Calculated properties

crystal & space group & method & remark & d$_{avg}$ (Ni site to first-shell neighbours) [Å] \\
\hline
Ni2V2Se3S3 & Pm & r2SCAN meta-GGA & doubtful: the result may have an error that comes from the set-up or the analysis & 2.432 \\